First-principles data

| crystal | space group | system | method | result |
|---|---|---|---|---|
| alpha-cristobalite SiO2 | No. 92 | -1.5% uniaxial strain along [001] | non-SCC DFTB (tight binding) | E(ε) − E(0) 0.343 meV/atom; uniaxial stress (tension positive) -0.547 GPa |
| trigonal Pt3 Se10 Ti2 | No. 164 | - | PBE+D3(BJ) | cell volume per atom 21 Å^3/atom |